We ran hybrid DFT (HSE06) on Ta₃Nb₂Rh (P4/mmm) and found that its energy of formation is -0.25 eV per atom. When ordered Al₀.₂₅In₀.₇₅N (Pm3̄m) is calculated with DFT (r2SCAN), the energy of formation is -0.10 eV per atom. When MoRu5Al4 (P4/mmm) is calculated with DFT-PBEsol, the energy of formation is -0.52 eV per atom. When ScRh₂Ni (P4/mmm) is calculated with PET-OMat-S (machine-learned potential), the energy of formation is -0.53 eV per atom.